DFT results

[the filling of voids (a learned potential's choice of filling)] D03 V₃Ga, element: N: nitrogen uptake in atoms per formula unit = 1
[the filling of voids (a learned potential's choice of filling)] A15 V₃Si, element: N: nitrogen uptake in atoms per formula unit = 1